Computed values

r²SCAN on r²SCAN+rVV10 geometries gives a C atom (bonded to 3 H and C; one of 8 alike) of gaseous tetrakis(diethylamido)hafnium (Hf(NEt2)4) (isolated, in vacuum) a ground-state Bader charge of C of -0.03 e, an atoms-in-molecules (AIM) charge on C with the core vacancy present and its charge counted of -1.13 e and a spread of initial-state C 1s binding-energy shifts over like sites (maximum minus minimum) of 0.13 eV.

r²SCAN on r²SCAN+rVV10 geometries predicts that a C atom (in C8H12HfNO2; bonded to H and 2 O) of the adsorbed product of the step O-Hf(C5H5)(NMe2)2* + HCOOH → O-Hf(C5H5)(NMe2)(O2CH)* + HNMe2 (earlier: HfCp(NMe2)3 binds at O-H and loses NMe2 as HNMe2) on (101)-oriented α-cristobalite SiO2 with a single-silanol surface concentration of 4.9 × 10¹⁴ cm⁻² (areal coverage of 0.61 per square nanometer) (remark: the product may have lower forms; less sure, as electrons probably drifted into a level that the hole pulls down) has an atoms-in-molecules (AIM) charge on C with the core vacancy present and its charge counted of 0.45 e and a ΔN_Bader of the adsorbate (core-hole state minus ground state, overestimates charge transfer) of 0.11.